C2/c Cu6Sn5(100) on R-3c ScBO3(10-14) was studied in r²SCAN+rVV10 with HSE06 band edges (remark: this method failed a lab check: a barrier's change between two metals on one substrate), where its Schottky barrier height for electrons equals 2.02 eV and its Schottky barrier height for holes equals 4.30 eV.
Within r²SCAN+rVV10 with HSE06 band edges, Sn(100) on C(001) (diamond type) is found to have a Schottky barrier height for electrons of 4.37 eV.
the interface between Sc5Si3 and Si(001), with segregated Ba was studied in r²SCAN with HSE06 band edges (remark: this method failed its lab check), where its Schottky barrier height for electrons equals 0.11 eV and its Schottky barrier height for holes equals 1.01 eV.
CdS(110) [F-43m] covered by NiTe2(0001) [P-3m1] was studied in r²SCAN+rVV10 with HSE06 band edges (remark: this method failed a lab check: a barrier's change between two metals on one substrate), where its Schottky barrier height for electrons equals 0.58 eV and its Schottky barrier height for holes equals 1.53 eV.
Within r²SCAN with HSE06 band edges, the interface between Ta5Si3 and Si(111), with segregated Be (remark: this method failed its lab check) is found to have a Schottky barrier height for electrons of 0.46 eV and a Schottky barrier height for holes of 0.66 eV.
AlNbO4(001) [C2/m] covered by Sb2Te(0001) [P-3m1] was studied in r²SCAN+rVV10 with HSE06 band edges (remark: this method failed a lab check: a barrier's change between two metals on one substrate), where its Schottky barrier height for electrons equals 0.82 eV and its Schottky barrier height for holes equals 4.30 eV.
Within r²SCAN+rVV10 with HSE06 band edges, Ta(110) on rock salt-structured ScN(001) is found to have a Schottky barrier height for electrons of -0.50 eV.
Within r²SCAN with HSE06 band edges, the interface between TaNi2 and Ga2AsSb(001) (remark: this method failed its lab check) is found to have a Schottky barrier height for electrons of 0.23 eV and a Schottky barrier height for holes of 0.18 eV.
the Sb(01-12)/1L-PtSe2 junction was studied in r²SCAN+rVV10 with HSE06 band edges (remark: this method failed a lab check: a barrier's change between two contacts, against spectra), where its Schottky barrier height for electrons equals 0.626 eV and its Schottky barrier height for holes equals 1.116 eV.
Within r²SCAN with HSE06 band edges, the interface between WN and Ge(001) (remark: this method failed its lab check) is found to have a Schottky barrier height for electrons of 0.55 eV and a Schottky barrier height for holes of 0.10 eV.
Within r²SCAN with hybrid band edges, the amorphous Al0.7Si0.3O1.2N0.3/4H-SiC insulator-semiconductor interface (remark: a learned potential made the glass; this method failed a lab check: barrier for electrons) is found to have a conduction band lineup (Al0.7Si0.3O1.2N0.3 measured from 4H-SiC) of 1.086 eV.
OsP2(101) [Pnnm] covered by TiAlN2(001) [P4/mmm] [rock salt (100)] was studied in r²SCAN+rVV10 with HSE06 band edges (remark: this method failed a lab check: a barrier's change between two metals on one substrate), where its Schottky barrier height for electrons equals 0.89 eV and its Schottky barrier height for holes equals 0.49 eV.
Within r²SCAN+rVV10 with HSE06 band edges, SrCO3(001) [Pnma] covered by Ti2InN(0001) [P63/mmc] (remark: this method failed a lab check: a barrier's change between two metals on one substrate) is found to have a Schottky barrier height for electrons of 1.09 eV and a Schottky barrier height for holes of 5.31 eV.
SrO(100) [Fm-3m] covered by PtSi(100) [Pnma] was studied in r²SCAN+rVV10 with HSE06 band edges (remark: this method failed a lab check: a barrier's change between two metals on one substrate), where its Schottky barrier height for electrons equals 0.92 eV and its Schottky barrier height for holes equals 3.85 eV.
Ag(001) on zinc blende-structured BAs(110) was studied in r²SCAN+rVV10 with HSE06 band edges, where its Schottky barrier height for electrons equals 1.50 eV.
Within r²SCAN+rVV10 with HSE06 band edges, AgMg(110) on GaN(10−10) (wurtzite structure) is found to have a Schottky barrier height for electrons of 1.38 eV.